| crystal | symmetry | system | expt. | method | calculated bandgap [eV] |
|---|---|---|---|---|---|
| Y3InO | Pm-3m | on the lattice of Y3AlO | - | optB86b-vdW | 0.00 |
| CsCl2 | C2/m | on the lattice of CsBr2 | - | HSE06 hybrid DFT | 4.24 |
| AuV | P4/mmm, no. 123 | lattice fixed to that of VPt | - | r2SCAN meta-GGA | 0.00 |
| Y3As2Bi | P-3m1 | +0.8% biaxial strain in the (0001) plane | - | HSE06 hybrid DFT | 0.00 |
| PtAg5 | P2/m | - | - | WC | 0.00 |
| LiGeP | R3m, no. 160 | - | - | r2SCAN meta-GGA | 0.57 |
| Zn₃HgTe₄ | Cm, no. 8 | - | - | r2SCAN meta-GGA | 1.02 |
| SbS₂ | C2/m, no. 12 | (001)-plane biaxial strain: +0.5% | - | DD-r2SCANH | 1.36 |
| MgAg4P2 | P42/mnm | - | - | r2SCAN+D3(BJ) | 0.00 |
| Cu₃Cr | Pm3̄m, no. 221 | - | - | HSE06 hybrid DFT | 0.00 |
| PtAu2Zn | P4/mmm | on the lattice of NiAu2Zn | - | rMS-RPBEl | 0.00 |
| Nb₅Ti | Cmmm, no. 65 | 7.5 GPa | - | HSE06 hybrid DFT | 0.00 |
| LiTeO₃F | C2/m, no. 12 | - | - | DD-r2SCANH | 6.49 |
| Hg₂Cd₃S₄Te | Imm2, no. 44 | - | - | HSE06 hybrid DFT | 0.70 |
| RhPd₂Fe | I4̄m2, no. 119 | 4 GPa | - | PBEsol+DMFT | 0.00 |
| MoW₄Ta₂ | R3̄m, no. 166 | - | - | HSE12s | 0.00 |
| MoLuO₄Br | P1̄, no. 2 | +1.6% [001] uniaxial strain | - | DFT-LDA | 2.04 |
| Cd2SnPbGe2P2As2 | P1 | +1.6% biaxial strain in the (100) plane | - | SCAN | 0.00 |
| L12 InPt₃ | - | - | band gap = 0 eV (Cu3Au type, a metal, no gap) | r2SCAN+SOC | 0.00 |
| Sc₂LaF₃At₆ | Cm, no. 8 | lattice fixed to that of LaY₂F₃At₆ | - | HSE06+D3(BJ) | 2.41 |
| V₃ZrC₄ | Pm3̄m, no. 221 | lattice fixed to that of TaV₃C₄ | - | r2SCAN meta-GGA | 0.00 |
| CaZn2Ge2 | C2/m | - | - | HSE12s | 0.00 |
| Co₄P₄Se₃S | R3, no. 146 | - | - | r2SCAN meta-GGA | 1.17 |
| In₅PSb₄ | R3m, no. 160 | (0001)-plane biaxial strain: -3% | - | DFT (PBEsol) | 0.00 |